First-principles data

Task: estimate the r²SCAN+rVV10 result for AlN(10-10) with one OH on each top Al and one H on each top N, after 6.5 OH per nm² are replaced by Br (cell area 0.93 nm²) (remark: from a provisional projection; the starting surface has a lower form).
Answer: average Al-N back-bond ICOHP before surface modification (bonds that stay intact, surface Al that receives 1 added Br) -5.43 eV and back-bond strength as mean ICOHP after modification, intact Al–N bonds of surface Al bonded to 1 added Br -5.31 eV

Q: What does r²SCAN+rVV10 give for initially bare GaN(10-10), after replacing 3.0 N per nm² by 3 F each (0.99 nm² cell) (remark: from a provisional projection)?
A: The average Ga-N back-bond ICOHP before surface modification (bonds that stay intact, surface Ga that receives 1 added F) is -5.92 eV and the back-bond strength as mean ICOHP after modification, intact Ga–N bonds of surface Ga bonded to 1 added F is -5.98 eV.

Task: estimate the r²SCAN+rVV10 result for initially bare cubic TaN(100), after adsorbing 2.6 H per nm² (0.77 nm² cell) (remark: from a provisional projection; r2SCAN+rVV10's magnetism here may be an artefact; the starting surface has a lower form).
Answer: average Ta-N back-bond ICOHP before surface modification (bonds that stay intact, surface Ta that receives 1 added H) -4.08 eV and back-bond strength as mean ICOHP after modification, intact Ta–N bonds of surface Ta bonded to 1 added H -3.58 eV